DFT results

Crystal & Space group & Functional & RI (long-wavelength limit) & ion-clamped dielectric constant & n(589 nm) & Optical birefringence (λ → ∞) & Birefringence (λ = 589 nm) & Direct-transition absorption onset at α = 1 × 10⁴ cm⁻¹ [eV] \\
\hline
CuInZrSe3 & #11 & r2SCAN shifted to the HSE06 gap & 3.39 & 11.5 & 4.50 & 0.150 & 1.498 & 0.97 \\